At the r²SCAN level, ScNbGa4 in F222 (remark: doubtful: it includes the strain energy of another functional's geometry) shows a formation energy from the elements of -0.24 eV atom⁻¹.
According to SevenNet-l3i5+D3(BJ) (machine-learned potential), ordered In0.5Ga0.5N in P3m1 has a formation energy from the elements of -0.25 eV atom⁻¹.
At the MACE-MPA-0 (machine-learned potential) level, C2 Ru1 Ta3 in P6_3/mmc shows a formation energy from the elements of -0.50 eV atom⁻¹.
At the r²SCAN level, Sc3Ga2Al3N8 in Cm shows a formation energy from the elements of -1.35 eV atom⁻¹.